* Ba2In2O5 (barium indium oxide) (I4/mmm): r2SCAN meta-GGA (remark: doubtful: it includes the strain energy of another functional's geometry) energy relative to the Ima2 structure 151.7 meV/atom
* alpha-cristobalite silicon(IV) oxide: Tersoff (force field) energy relative to the Ima2 structure -5.32 meV/atom